First-principles data

Crystal & Space group & System & Functional & Remark & Result \\
\hline
SiO2 on Si0.75Ge0.25(110) coherently strained to Si & - & Si dangling bond (backed by three Si, a centre of the Pb family) near the interface, 0.8 Å into the Si0.75Ge0.25 from interface 2 & HISS & one site in one model; the same calculation in HSE06 failed its lab check on Si and SiC & effective correlation energy U (charge 0) 1.15 eV \\
amorphous InGaZnO4 generated with a cooling rate of 3 K/ps & - & O vacancy (charge +1; the missing O was bonded to 2 Ga and 1 Zn; nearest metals Ga at 1.6 Å, Zn at 1.7 Å, Ga at 2.1 Å, Zn at 3.6 Å and Zn at 3.6 Å) & r2SCAN & not checked against measurements; a learned potential made the glass; this form is never the stable one in HSE06 & standard deviation of the whole ESR pattern from In, Ga and H hyperfine splittings 57.2 mT; standard deviation of the whole ESR pattern from In, Ga and H hyperfine splittings (without the nucleus that adds most) 7.2 mT; participation ratio of the spin (as a share of a cell of about 170 atoms) 0.046 \\
In-Ga-Zn oxide (amorphous, 1:1:2 metal atomic ratio) & - & O atom (bonded to 2 Ga and 1 Zn; 3.24 Å from the defect) at an O vacancy (charge +2; the missing O was bonded to 2 Ga and 1 Zn; nearest metals Zn at 1.9 Å, Ga at 2.2 Å, Zn at 2.5 Å, Zn at 2.6 Å and Ga at 2.9 Å) & LAK on r²SCAN geometries & such values missed their lab check; a learned potential made the glass; includes a lasting rearrangement of the glass & quadrupole coupling C_Q of ¹⁷O -2.88 MHz \\
PtSi (platinum silicide) & Pnma & boron-on-silicon substitution (BSi) & LAK + defect scattering theory & not checked against measurements; the crystal distorts easily, so it may depend on the cell; may not be converged with the cell's size & residual resistivity in the dilute limit (averaged over directions) 10.9 μΩ cm per at.% \\
clean TiN(100) slab & - & N atom (bonded to 2 C and Hf, and to Ti of the surface; N-C 1.47 Å, N-Hf 2.16 Å, N-surface Ti 2.29 Å) of intact adsorbed HfCp(NMe2)3, coverage 0.86 per nm² & RPBE ΔSCF on r²SCAN+rVV10 geometries & not checked against measurements; the hole is probably overscreened in this small cell & core-level N 1s binding-energy shift (relative to N bonded to 2 C and Hf in gaseous HfCp(NMe2)3, after adding the adsorbate-free surface's work function) -0.83 eV \\
the reaction H2O* → OH* + H* on Ru(0001) precovered with 11.8 O per nm² & - & 1.02 nm² cell & optB88-vdW//rev-vdW-DF2 & the same calculation in rev-vdW-DF2 missed its lab check on clean surfaces' barriers & reverse activation barrier from the separately adsorbed products 0.53 eV; energy of the transition state relative to the gas-phase reactant 0.43 eV; energy of the transition state less that on the clean surface, both relative to the gas 0.20 eV \\
a-SiO2 with an OH site density of 4.1 sites/nm² & - & HfCl4 adsorbed, 1.45 nm² cell & transition-state theory on HSE06-D3(BJ)//r²SCAN+rVV10 & not checked against measurements; one patch of a glass that a learned potential made; the slab has a lower form & Arrhenius activation energy of molecular desorption (250 °C) 1.25 eV; log10 of the rate constant of molecular desorption in s⁻¹ (150 °C) 2.5; log10 of the rate constant of molecular desorption in s⁻¹ (250 °C) 5.4; log10 of the rate constant of molecular desorption in s⁻¹ (350 °C) 7.3; log10 of the rate constant of molecular desorption in s⁻¹ (450 °C) 8.7 \\
tetragonal ZrO2 (P42/nmc) & - & clamped to the polar phase's (111) plane at -3% biaxial strain, in its own lowest orientation & LDA & not checked against measurements; the tetragonal cell is distorted, and is tetragonal only on average & shortest edge of the pseudocubic cell 5.022 Å; middle edge of the pseudocubic cell 5.046 Å; longest edge of the pseudocubic cell 5.118 Å \\
As2Se3 & C2/m & nitrogen-on-selenium substitution (NSe), on the 4i site with 3 As neighbours at a mean 2.59 Å & r²SCAN+rVV10 & - & distance from the N atom to its nearest neighbour, As (charge -1) 1.89 Å; displacement of the N atom from the lattice site (charge -1) 0.83 Å \\
gas-phase dissociation disilazane → NSi2H6 + H & - & - & ωB97M-V//ωB97X-D3(BJ) & not checked against measurements & bond dissociation energy at 0 K 4.66 eV \\
C54 TiSi2 & Fddd & Al on Si's site & r2SCAN & not checked against measurements & lowest principal value of the elastic dipole (positive if it expands the crystal) 2.1 eV; middle principal value of the elastic dipole (positive if it expands the crystal) 3.3 eV; highest principal value of the elastic dipole (positive if it expands the crystal) 5.3 eV \\
a-Al2O3 with an OH site density of 7.2 sites/nm² & - & reaction [C5H9O2]* + MoO2Cl2 → Cl* + [C5H9O2]MoO2Cl* at a full inhibitor layer of pivalic acid (bound by tBuCOOH + OH* → C5H9O2* + H2O; 3.6 per nm²), 1.11 nm² cell, gas at 10 Pa & transition-state theory on HSE06-D3(BJ)//r²SCAN+rVV10 & not checked against measurements; a higher saddle may lie on the way; an unconfirmed saddle; one patch of a glass that a learned potential made; the product can fall back, so it assumes a further step that takes 1 s; the slab has a lower form; with estimated vibrations & log10 of the net rate per site in s⁻¹, ignoring competing reactions (250 °C) -21.7; log10 of the net rate per site in s⁻¹, ignoring competing reactions (400 °C) -19.8; log10 of the net rate per site in s⁻¹, ignoring competing reactions (550 °C) -18.6 \\
Co & Fm-3m & substrate-free layer, 1.2 nm thick, parallel to the (111) plane, 6 atomic layers & RPBE on rescaled PBEsol geometries & - & density of states at the Fermi level 0.817 states/(eV atom) \\
lone palladium atom on a free-standing one-layer 1H-NbS2 membrane with one missing S atom in the top face & - & - & r²SCAN+rVV10 on rev-vdW-DF2 geometries & not checked against measurements; from below, a trap on the path costs more to leave; noisy, as this method makes the sheet falsely magnetic & barrier to pass through the sheet from where it lands (from above) 2.12 eV; barrier to pass through the sheet from where it lands (from below) 1.68 eV \\
In-Ga-Zn oxide (amorphous, 5:1:3 metal atomic ratio) & - & O atom (bonded to 1 Ga and 3 Zn; 3.98 Å from the defect) at interstitial H (charge -1; as H on metal; nearest metals Zn at 1.7 Å, Zn at 1.8 Å, Zn at 1.9 Å, In at 3.3 Å and In at 3.3 Å) & LAK on r²SCAN geometries & such values missed their lab check; a learned potential made the glass; usually not the lowest form at this charge & quadrupole coupling C_Q of ¹⁷O 1.92 MHz \\
isolated Ar⁰–Os⁰ atom pair & - & lowest electronic state found, relative to the separate atoms & scalar-relativistic MP2 & not checked against measurements; lacks spin-orbit coupling, which matters here & interaction energy (2.8 Å apart) 0.253 eV; interaction energy (3 Å apart) 0.129 eV; interaction energy (3.25 Å apart) 0.039 eV \\